DFT results

Within DFT (r2SCAN), gallium sesquioxide [C2/m] (β-gallia-type structure, axes b < c < a, β = 104°, in biaxial tension in (010), equal strains in the plane, free along its normal) is found to have a biaxial modulus (at small strain) of 371 GPa.

A Ga atom (bonded to 4 O; 3.56 Å from the defect) at an O vacancy holding two H (charge +2; as one H on metal and a hydroxyl; the missing O was bonded to 2 In and 1 Zn; nearest metals In at 2.1 Å, Zn at 2.1 Å, In at 2.2 Å, Ga at 2.9 Å and Zn at 3.4 Å) in melt-quenched amorphous InGaZnO4 (quench rate 3 K/ps) was studied in DFT (r2SCAN) (remark: not checked against measurements; a learned potential made the glass; without the cell's charged background, about 0.2 eV higher per unit of positive charge; with the core hole its sign may differ), where its initial-state Ga 1s binding-energy shift (relative to its element's mean in the defect-free film) equals -0.04 eV and its initial-state Ga 1s binding-energy shift (relative to the same atom without the defect) equals 0.11 eV.

Within PBEsol + Boltzmann transport with a constant mean free path, Hf9Ni11 [I4/m] (r2SCAN structure) (remark: the same calculation in r2SCAN missed its lab check) is found to have an apparent carrier density from the size of the mean Hall coefficient at 295 K of 1.67 ×10²² cm⁻³ and a Hall mobility at 295 K per nm of mean free path of 1.68 cm²/(V s).

A Cl atom (bonded to Al and 2 Ni of the surface) of reacted Si2Cl6 (split into Cl5Si2 (on Ni) and Cl (on Al and Ni)) on clean (110) surface of NiAl (coverage 1.08 per nm²) was studied in r2SCAN on r2SCAN+rVV10 geometries (remark: other products may be lower), where its Bader charge of Cl (ground state) equals -0.70 e, its Bader charge of Cl (with the core hole, counting its charge) equals -0.13 e and its adsorbate's gain of Bader electrons with the core hole (which overstates the charge transfer) equals 0.50.

Ta_i in elemental silicon (charge +1, spin 1, about C3v symmetry, nucleus: Si with 4 Si at 2.35 to 2.44 Å and 1 Ta at 2.75 Å, 2.75 Å from the atom with the most spin, mean of 3 alike) was studied in hybrid DFT (HSE06) (remark: the ground state is unsure; sensitive to the k-mesh), where its net spin on the atom (in its Voronoi cell) equals 0.126 electrons, its net s spin on the atom (in its PAW sphere) equals 0.002 electrons, its net p spin on the atom (in its PAW sphere) equals 0.042 electrons and its net d spin on the atom (in its PAW sphere) equals 0.001 electrons.

Within PBEsol ΔSCF on r2SCAN+rVV10 geometries, an N atom (in N2O; bonded to N and O) of reacted N2O (turned into CH3N2O (with CH3 from the slab, on Si)) on α-cristobalite SiO2(101) with 2.4 OSiMe3 and 2.4 OH per nm² (coverage 0.61 per nm²) (remark: its lab check passed, but had no case like this; one of several forms of this termination; other products may be lower) is found to have a core-level N 1s binding energy (from the vacuum level of the adsorbate-free surface, calibrated to one measured line) of 406.75 eV.

Within PBE0-D3(BJ)//ωB97X-D3(BJ), the gas-phase dissociative ionization e⁻ + hfac → CF3C(O)CHCO⁺ + CF3 + 2 e⁻ (parent molecule: the neutral radical of the hexafluoroacetylacetonato ligand) (remark: not checked against measurements) is found to have a thermochemical threshold energy at 0 K of 11.14 eV.

Within rev-vdW-DF2, the reaction ScCp2Cl* → ScCp2* + Cl* on Al/Sc-terminated Al3Sc(111) (remark: this method puts whole depositions too far uphill) is found to have a reaction energy (each species adsorbed separately) of -0.01 eV.

Within DFT (r2SCAN), the 12 O atoms (those within 4 Å of the defect) at an O vacancy (charge 0; the missing O was bonded to 2 In, 1 Ga and 1 Zn; nearest metals Zn at 1.8 Å, In at 1.8 Å, Ga at 2.3 Å, In at 2.6 Å and Zn at 3.3 Å) in non-crystalline In–Ga–Zn oxide with [In]:[Ga]:[Zn] = 1:3:6 (remark: not checked against measurements; a learned potential made the glass; it may ionize in a larger cell) is found to have a mean initial-state O 1s binding-energy shift (relative to the same atoms without the defect) of 0.09 eV.

a pair of neutral P and Hf atoms in vacuum (lowest electronic state found) was studied in scalar-relativistic r2SCAN, where its highest occupied orbital energy (2 Å apart) equals -4.91 eV.

Within r2SCAN+rVV10, a t-HfO2 (001) slab in vacuum (P42/nmc, 4 cation layers) (indexed on a 3.6 × 3.6 × 5.2 Å cell, with 2 × (O replaced by 2 F) on each face per 25 Å² cell) (remark: not checked against measurements; the film left that phase as it relaxed, and what it became depends on the search) is found to have a spacing between cation layers 1 and 2 (counted from the surface, mean of both faces) of 2.550 Å and a spacing between cation layers 2 and 3 (counted from the surface, mean of both faces) of 2.524 Å.

a single Mo adatom on Co(0001) with Au in a quarter of its top layer was studied in r2SCAN+rVV10 (remark: this method missed its lab check on metal adatoms; functionals disagree on its spin; the added element's arrangement is assumed), where its adsorption energy from the free atom (negative if bound) equals -3.717 eV.

An In atom (with a share of the trapped electrons; neighbours O at 2.08, 2.19, 2.29, 2.49 and 2.51 Å; nearest metal Ga at 2.62 Å; 2.97 Å from the defect) at interstitial H (charge -1; as a hydroxyl; nearest metals In at 2.8 Å, In at 2.8 Å, In at 2.9 Å, In at 3.0 Å and In at 3.1 Å) in non-crystalline In–Ga–Zn oxide with [In]:[Ga]:[Zn] = 2:1:1 was studied in DFT (r2SCAN) (remark: a learned potential made the glass; it may ionize in a larger cell; metals trap two of the electrons, and in HSE06 such forms are almost never as stable as charge +1; includes a lasting rearrangement of the glass), where its gain of s electrons in the atom's sphere (relative to the same atom without the defect) equals 0.12.

Within RPBE, an O vacancy near the interface of amorphous Al2O3 on amorphous InGaZnO4 (5.1 Å into the amorphous Al2O3 from interface 2, total charge 0, reaction: the O vacancy + H2 → 2 H on its cations) (remark: one path at one site in one model; not checked against measurements) is found to have an energy of the initial state relative to the neutral site alone and H2 in the gas of 1.25 eV, an energy of the transition state relative to the neutral site alone and H2 in the gas of 1.90 eV and an energy of the final state relative to the neutral site alone and H2 in the gas of 0.37 eV.

Within ωB97M-V//ωB97X-D3(BJ), gaseous PdO⁻ (anion of: palladium monoxide) is found to have a ground-state spin multiplicity of 2.

Within B2GP-PLYP-D3(BJ)//ωB97X-D3(BJ), gaseous c-C4F8O (name: octafluorotetrahydrofuran) (remark: not checked against measurements) is found to have an adiabatic electron affinity (the anion is much stretched) of 0.14 eV and an anion vertical detachment energy (the anion is much stretched) of 3.06 eV.